Computed values

Formula	Case	Theory	Remark	Result
dimer-reconstructed Si0.5Ge0.5(100) bearing OH on Si and H on Ge in all dimers, in an alternating left-right pattern along the row	Cl atom (in Cl5Si2; bonded to Si; one of 5 alike) of the adsorbed product of the step O-H* + Si2Cl6 → O-Si(SiCl3)Cl2* + HCl (SiCl3 = trichlorosilyl), θ = 0.82 nm⁻²	HSE06 ΔSCF on r2SCAN+rVV10 geometries	its lab check passed, but had no case like this; one random arrangement of the alloy; the product may have lower forms	E_B(Cl 2p3/2) (adsorbate-free surface E_vac = 0, calibrated to one experimental line) 204.89 eV
beta-Si3N4 (10-10) (clean surface)	Cl atom (bonded to B, and to Si of the surface; one of 2 alike) of intact adsorbed BCl3, θ = 0.76 nm⁻²	PBEsol ΔSCF on r2SCAN+rVV10 geometries	its lab check passed, but had no case like this; at best metastable, as a reacted form is lower; a bond of the surface opens	E_B(Cl 2p3/2) (adsorbate-free surface E_vac = 0, calibrated to one experimental line) 207.00 eV
clean monoclinic ZrO2(-111) surface	Cl atom (in Cl3Ti; bonded to Ti) of the adsorbed product of the step TiCl3* → TiCl2* + Cl* (earlier: TiCl4 dissociates at its bond to Cl), θ = 0.75 nm⁻²	HSE06 ΔSCF on r2SCAN+rVV10 geometries	its lab check passed, but had no case like this; the product may have lower forms	E_B(Cl 2p3/2) (adsorbate-free surface E_vac = 0, calibrated to one experimental line) 203.89 eV
hydroxylated monoclinic HfO2(-111), with 2.3 terminal OH, 2.3 bridging OH and 2.3 H2O per nm²	Cl atom (bonded to Hf of the surface; accepting an H bond from O; Cl-surface Hf 2.60 Å) of reacted Si2Cl6 (split into Cl4Si2 (on O) and 2 × Cl (on Hf)), coverage 0.76 per nm²	PBEsol ΔSCF on r2SCAN+rVV10 geometries	its lab check passed, but had no case like this; other products may be lower	E_B(Cl 2p3/2) (adsorbate-free surface E_vac = 0, calibrated to one experimental line) 203.23 eV
α-cristobalite SiO2(101) with 4.9 single silanols per nm²	Cl atom (in Cl2H2O2W; bonded to W; accepting an H bond from O) of the adsorbed product of the step O-WCl3(OH)* + H2O → O-WCl2(OH)2* + HCl (earlier: WCl5 binds at O-H and loses Cl as HCl, then H2O replaces the grafted group's Cl with OH, releasing HCl), coverage 0.61 per nm²	r2SCAN ΔSCF on r2SCAN+rVV10 geometries	its lab check passed, but had no case like this; the product may have lower forms	E_B(Cl 2p3/2) (adsorbate-free surface E_vac = 0, calibrated to one experimental line) 204.23 eV
bare In0.5Ga0.5As(110)	Cl atom (bonded to In of the surface) of reacted HCl (split into Cl (on In) and H (on As)), coverage 0.69 per nm²	PBEsol ΔSCF on r2SCAN+rVV10 geometries	its lab check passed, but had no case like this; the alloy is an ordered stand-in; other products may be lower	E_B(Cl 2p3/2) (adsorbate-free surface E_vac = 0, calibrated to one experimental line) 202.39 eV
hydroxyl-terminated wurtzite ZnO(0001) with bridging OH at a surface density of 5.6 nm⁻²	Cl atom (in Cl2Ga; bonded to Ga, and to Zn of the surface) of the adsorbed product of the step O-H* + GaCl3 → O-GaCl2* + HCl, θ = 0.92 nm⁻²	HSE06 ΔSCF on r2SCAN+rVV10 geometries	its lab check passed, but had no case like this; the slab has an unscreened polarization field; the slab's own field lowers the top's lines by roughly 0.2 eV against the substrate's; the product may have lower forms	E_B(Cl 2p3/2) (adsorbate-free surface E_vac = 0, calibrated to one experimental line) 202.55 eV
AlN(10-10), with one F on each top Al and one H on each top N	Cl atom (bonded to Mo; accepting 2 H bonds from N; one of 2 alike) of intact adsorbed MoO2Cl2, θ = 1.08 nm⁻²	PBEsol ΔSCF on r2SCAN+rVV10 geometries	its lab check passed, but had no case like this	E_B(Cl 2p3/2) (adsorbate-free surface E_vac = 0, calibrated to one experimental line) 204.77 eV
bare InP(110)	Cl atom (in Cl5Si2; bonded to Si; one of 5 alike) of reacted Si2Cl6 (split into Cl5Si2 (on P) and Cl (on In)), coverage 0.68 per nm²	HSE06 ΔSCF on r2SCAN+rVV10 geometries	its lab check passed, but had no case like this; other products may be lower	E_B(Cl 2p3/2) (adsorbate-free surface E_vac = 0, calibrated to one experimental line) 204.87 eV
bare θ-TaN(0001), ending in Ta	Cl atom (bonded to 3 Ta of the surface; one of 2 alike) of reacted HfCl4 (split into Cl2Hf (on Ta) and 2 × Cl (on Ta)), θ = 1.12 nm⁻²	PBEsol ΔSCF on r2SCAN+rVV10 geometries	its lab check passed, but had no case like this; the surface is metastable, as it has a lower form; other products may be lower	Cl 2p3/2 BE (vs. E_F, one-point calibration to experiment) 200.35 eV